Simulation summary

With r²SCAN, we obtain for rhombohedral La2MgSiO6 (#148) a calculated bandgap of 4.47 eV.
With r²SCAN, we obtain for monoclinic CsTiV2W8Si22N44 (#6) an enthalpy of formation of -1.13 eV/atom.